Simulation summary

Crystal	Space group	Theory	Result
cubic Laves phase Co2Zr	-	HISS	average DOS within approximately ±0.2 eV of the Fermi level 0.635 states/eV per atom
Sn8AuAgIr2	I4/mmm	r2SCAN	V/N 23.2 Å³ per atom